Calculated properties

Crystal, Symmetry, Functional, Remark, Energy of mixing from MgCN2 and BaCN2 in the R-3m structure [meV/atom]
BaMgC2N4, P2/m, r2SCAN meta-GGA, doubtful: the cell and its end members may not have kept one structure, 104.9
BaMg3C4N8, R-3m, N12-SX, doubtful: it includes the strain energy of another functional's geometry, 120.9